First-principles data

A neutral tantalum vacancy defect in potassium barium tantalum oxide KBaTa₂O₆ (space group Fm3̄m) (30-atom simulation cell, with respect to the elemental phases) was studied in r2SCAN+SOC (remark: doubtful: it includes the strain energy of another functional's geometry), where its ΔEf equals 9.68 eV. A neutral zinc vacancy defect (site 4 of 4) in ordered Mg₀.₁₂₅Zn₀.₈₇₅O (space group C2) (32-atom simulation cell, with respect to the elemental phases) was studied in LDA (remark: doubtful: it includes the strain energy of another functional's geometry), where its ΔEf equals 6.00 eV. Within r2SCAN+rVV10, a neutral chlorine vacancy defect (next to 3 Mn) in magnesium manganese chloride MgMn₂Cl₆ (space group C2/m) (36-atom simulation cell, with respect to the elemental phases) (remark: not the ground state) is found to have a ΔEf of 4.11 eV. A neutral interstitial oxygen atom in zirconium titanium niobium nitride ZrTi₄NbN₆ (space group P3m1) (48-atom simulation cell, with respect to the elemental phases) was studied in r2SCAN, where its ΔEf equals 1.01 eV. A neutral carbon-on-nitrogen antisite (site 3 of 3) in HfTi₅C₃N₃ (space group P4mm) (48-atom simulation cell, with respect to the elemental phases) was studied in HSE06 (remark: doubtful: it includes the strain energy of another functional's geometry), where its ΔEf equals 1.29 eV. Within r2SCAN+D3(BJ)-ATM, the neutral copper self-interstitial in dicopper telluride (space group C2/m) (24-atom simulation cell, Cu-rich chemical potentials) (remark: doubtful: it includes the strain energy of another functional's geometry) is found to have a ΔEf of 0.64 eV. A neutral hafnium-on-gallium antisite in ordered HfGa₀.₅Al₁.₅ (space group R3̄m) (24-atom simulation cell, with respect to the elemental phases) was studied in r2SCAN, where its ΔEf equals 1.93 eV. Within PBEsol, a neutral magnesium vacancy defect (14-fold site) in Mg₅AgZn₂ intermetallic (space group Fmmm) (32-atom simulation cell, with respect to the elemental phases) is found to have a ΔEf of 1.28 eV.